Simulation summary

With r²SCAN, we obtain for hexagonal Nb2CoAl3 [P63/mmc, #194] a normalized volume derivative of the magnetic moment, (V/M)(dM/dV) of 3.41 and an incompressibility K of 163 GPa.
Calculations on tetragonal HfCo4B4 [P42/n, #86] with r²SCAN yield a Bader volume averaged over Hf sites of 11.7 Å3, a Bader volume averaged over Co sites of 9.9 Å3 and a Bader volume averaged over B sites of 7.7 Å3.
Calculations on tetragonal TiV5Mo4 [P4/mmm, #123] with r²SCAN yield a Vzz(Ti) of -0.89 ×10²¹ V/m², an asymmetry parameter η of the Ti EFG tensor of 0.00, a magnitude of e²qQ/h at the Ti site of 5.30 MHz and a highest nuclear quadrupole resonance frequency of titanium of 1.14 MHz.
Calculations on tetragonal CaSnSb [P4/nmm, #129] with r2SCAN+rVV10 yield a reflectance trough wavelength of 400 nm and a reflectivity at the dip of 37 %.